Computed values

crystal  space group  theory  result
tetragonal Y2Ru  #139  r2SCAN+rVV10  4d orbital population per Y atom (occupied states) 2.0; Y 4d-band center vs. EF (occupied states) -1.77 eV; 4d orbital population per Ru atom (occupied states) 7.4; Ru 4d-band center vs. EF (occupied states) -2.02 eV
ZrAuGaAl  Pmmm  r2SCAN  4d orbital population per Zr atom (occupied states) 3.4; Zr 4d-band center vs. EF (occupied states) -2.31 eV; 5d orbital population per Au atom (occupied states) 9.5; Au 5d-band center vs. EF (occupied states) -5.24 eV; 4s orbital population per Ga atom (occupied states) 1.1; Ga 4s-band center vs. EF (occupied states) -6.67 eV
HfZrBi  P4/nmm  r2SCAN  6p orbital population per Bi atom (occupied states) 3.6; Bi 6p-band center vs. EF (occupied states) -3.88 eV
rhombohedral Ni3Be2Si2  #160  r2SCAN  3d orbital population per Ni atom (occupied states) 8.9; Ni 3d-band center vs. EF (occupied states) -3.07 eV; 3p orbital population per Si atom (occupied states) 2.8; Si 3p-band center vs. EF (occupied states) -4.92 eV
trigonal CaLa2Mn3O9  #165  r2SCAN+U  5d orbital population per La atom (occupied states) 1.2; La 5d-band center vs. EF (occupied states) -4.24 eV; 4f orbital population per La atom (occupied states) 0.2; La 4f-band center vs. EF (occupied states) -3.31 eV; 3d orbital population per Mn atom (occupied states) 4.9; Mn 3d-band center vs. EF (occupied states) -4.55 eV
KTlBeBr4  P21/m  r2SCAN+rVV10  3p orbital population per K atom (occupied states) 6.0; centroid of the occupied K 3p PDOS (E_VBM = 0) -11.95 eV; 6s orbital population per Tl atom (occupied states) 2.0; centroid of the occupied Tl 6s PDOS (E_VBM = 0) -3.07 eV; 6p orbital population per Tl atom (occupied states) 0.7; 4p orbital population per Br atom (occupied states) 5.4
rhombohedral K4ThPu3Se8  #166  r2SCAN+rVV10  3p orbital population per K atom (occupied states) 6.0; K 3p-band center vs. EF (occupied states) -15.13 eV; 6d orbital population per Th atom (occupied states) 2.3; 5f orbital population per Th atom (occupied states) 0.6; Th 5f-band center vs. EF (occupied states) -3.09 eV; 6d orbital population per Pu atom (occupied states) 1.9
tetragonal BaAg2Se2  #139  r2SCAN+rVV10  4d orbital population per Ag atom (occupied states) 9.9; centroid of the occupied Ag 4d PDOS (E_VBM = 0) -3.66 eV; 5p orbital population per Ba atom (occupied states) 6.0; centroid of the occupied Ba 5p PDOS (E_VBM = 0) -13.17 eV; 4p orbital population per Se atom (occupied states) 5.2; centroid of the occupied Se 4p PDOS (E_VBM = 0) -2.40 eV
orthorhombic Mn2CoB2  #65  r2SCAN  3d orbital population per Mn atom (occupied states) 5.7; Mn 3d-band center vs. EF (occupied states) -2.79 eV; 3d orbital population per Co atom (occupied states) 7.7; Co 3d-band center vs. EF (occupied states) -2.66 eV; 2p orbital population per B atom (occupied states) 2.8; B 2p-band center vs. EF (occupied states) -5.32 eV
monoclinic NaBrO4·H2O  #15  r2SCAN  1s orbital population per H atom (occupied states) 0.3; centroid of the occupied H 1s PDOS (E_VBM = 0) -5.80 eV; 4p orbital population per Br atom (occupied states) 1.6; centroid of the occupied Br 4p PDOS (E_VBM = 0) -5.96 eV; 2p orbital population per O atom (occupied states) 4.8; centroid of the occupied O 2p PDOS (E_VBM = 0) -1.97 eV
orthorhombic NiRuZnAl  #47  r2SCAN  3p orbital population per Al atom (occupied states) 2.3; Al 3p-band center vs. EF (occupied states) -3.99 eV
orthorhombic CaRhBi2  #63  r2SCAN+rVV10  4d orbital population per Rh atom (occupied states) 8.6; Rh 4d-band center vs. EF (occupied states) -2.39 eV; 6s orbital population per Bi atom (occupied states) 1.8; Bi 6s-band center vs. EF (occupied states) -11.44 eV; 6p orbital population per Bi atom (occupied states) 3.6; Bi 6p-band center vs. EF (occupied states) -3.39 eV
monoclinic Sc6C2O  #12  r2SCAN  3d orbital population per Sc atom (occupied states) 1.7; Sc 3d-band center vs. EF (occupied states) -1.95 eV; 2p orbital population per C atom (occupied states) 3.5; C 2p-band center vs. EF (occupied states) -2.66 eV; 2p orbital population per O atom (occupied states) 5.0; O 2p-band center vs. EF (occupied states) -6.42 eV
tetragonal Ca2GaSn2  #127  r2SCAN  5p orbital population per Sn atom (occupied states) 3.3; Sn 5p-band center vs. EF (occupied states) -2.39 eV
Ba2La2CoTe2O12  R-3  r2SCAN+U  3d orbital population per Co atom (occupied states) 7.2; centroid of the occupied Co 3d PDOS (E_VBM = 0) -2.46 eV; 5s orbital population per Te atom (occupied states) 0.7; centroid of the occupied Te 5s PDOS (E_VBM = 0) -9.27 eV; 5p orbital population per Te atom (occupied states) 1.2; centroid of the occupied Te 5p PDOS (E_VBM = 0) -5.38 eV
La2Nb3Si4  P21/c  r2SCAN  5d orbital population per La atom (occupied states) 2.5; La 5d-band center vs. EF (occupied states) -2.43 eV; 4f orbital population per La atom (occupied states) 0.2; La 4f-band center vs. EF (occupied states) -1.73 eV; 4d orbital population per Nb atom (occupied states) 4.3; Nb 4d-band center vs. EF (occupied states) -1.95 eV